Calculated properties

Compound	Symmetry	System	Theory	Result	measured
trigonal SnGe5	P3m1	-	DFT (PBE)	lattice constant a 4.186 Å; lattice constant c 10.26 Å	-
skutterudite Ru4LaP12	-	Ni(Ru) center, substituted fraction x = 1/8	DFT (r2SCAN)	lattice constant a 8.069 Å; mean distance from the doped site to its 6 nearest neighbours 2.336 Å; change in volume per atom -0.596 %	-
hexagonal Co6WTa	P-6m2	Ni(Co) center (site 2 of 2), 8.33% Ni doping, +0.75% biaxial strain in the (0001) plane	DFT-LDA	lattice constant a 5.070 Å; lattice constant c 4.022 Å; mean distance from the doped site to its 12 nearest neighbours 2.508 Å; change in volume per atom 0.163 %	-
orthorhombic PdTiSi2	Pmn21	-	DFT (PBE)	lattice constant a 3.922 Å; lattice constant b 5.875 Å; lattice constant c 5.087 Å; density 5.964 g/cm³; mean distance to the nearest neighbour 2.553 Å; shortest distance between two atoms 2.531 Å	-
monoclinic Sc3B5As8	Pm	C(As) center (site 8 of 8), substituted fraction x = 1/16	DFT (PBEsol)	lattice constant a 5.639 Å; lattice constant b 3.327 Å; lattice constant c 13.92 Å; mean distance from the doped site to its 2 nearest neighbours 1.573 Å; change in volume per atom -1.586 %	-
LiCo2S2O2	Cm	-	DFT (PBEsol)	lattice constant a 10.29 Å; lattice constant b 6.061 Å; lattice constant c 6.342 Å; β of the conventional cell 124.3 °	-
cuprite (Cu2O)	-	N(O) center, substituted fraction x = 1/8	DFT (PBEsol)	lattice constant a 4.245 Å; mean distance from the doped site to its 4 nearest neighbours 1.800 Å; change in volume per atom -0.502 %	-
trigonal AlInY4N6	P3m1	C(N) center (site 3 of 6), 5.56% C doping	DFT (PBEsol)	lattice constant a 3.364 Å; lattice constant c 16.01 Å; mean distance from the doped site to its 6 nearest neighbours 2.360 Å; change in volume per atom 0.605 %	-
tetragonal BiAgOTe	P4/nmm	-	DFT (PBEsol)	lattice constant a 4.063 Å; lattice constant c 9.953 Å; density 9.305 g/cm³; mean distance to the nearest neighbour 2.613 Å; shortest distance between two atoms 2.362 Å	-
theta-Al2Cu	I4/mcm	-	DFT (PBE)	lattice constant a 6.063 Å; lattice constant c 4.893 Å; density 4.339 g/cm³; mean distance to the nearest neighbour 2.542 Å; shortest distance between two atoms 2.447 Å	a = 6.052, c = 4.878 Å (tetragonal), density = 4.35 g/cm³
trigonal WNbSSe3	P3m1	substitutional vanadium impurity at the W site, substituted fraction x = 1/4	r²SCAN+D3(BJ)	lattice constant a 3.354 Å; lattice constant c 12.69 Å; mean distance from the doped site to its 6 nearest neighbours 2.496 Å; change in volume per atom -0.013 %	-
tetragonal Al4CoRhRu2	P4/mmm	Mo(Ru) center, 25% Mo doping	DFT (PBE)	lattice constant a 5.955 Å; lattice constant c 3.014 Å; mean distance from the doped site to its 8 nearest neighbours 2.654 Å; change in volume per atom 2.197 %	-
rhombohedral GeBiSbTe4	R3m	-	rev-vdW-DF2	lattice constant a 4.321 Å; lattice constant c 41.36 Å; density 6.805 g/cm³; mean distance to the nearest neighbour 3.022 Å; mean spacing of the layers 13.79 Å	-
InGa2As2Sb	P3m1	Te substituting for Sb, 1 in 4	DFT-LDA	lattice constant a 4.202 Å; lattice constant c 10.26 Å; mean distance from the doped site to its 4 nearest neighbours 2.706 Å; change in volume per atom 1.302 %	-
hexagonal MoSSe	P-6m2	-	rev-vdW-DF2	lattice constant a 3.232 Å; lattice constant c 12.67 Å	-
hexagonal MoSeTe	P-6m2	Br(Se) center, substituted fraction x = 1/8	PBE+D3(BJ)	lattice constant a 3.395 Å; lattice constant c 13.20 Å; mean distance from the doped site to its 3 nearest neighbours 2.642 Å; change in volume per atom 0.623 %	-